Q: What does DFT (PBEsol) give for RbCaH2F (P4/mmm) (+1.6% uniaxial strain along [100], other dimensions held)?
A: The minimum optical phonon frequency ω$_{min}$ at the Γ point (imaginary modes negative) is 58.40 cm⁻¹, the relative permittivity ε$_{r}$ (electronic contribution, averaged over directions) is 2.881 and the directionally averaged long-wavelength refractive index is 1.697.

Q: What does r2SCAN meta-GGA give for Y$_{2}$Ni$_{2}$Sn (Immm)?
A: The computed E$_{g}$ is 0.0 eV.

Task: estimate the OFR2 result for BaNbP$_{2}$O$_{8}$ (C2/m) (+2.25% uniaxial strain along [100], other dimensions held) (remark: doubtful: a missing or small moment may come from starting with too little spin, or none).
Answer: computed E$_{g}$ 0.0 eV

Task: estimate the PET-OMAD-S (machine-learned potential) result for RhPdZn$_{2}$ (P4/mmm).
Answer: cell volume per atom 13 Å³ per atom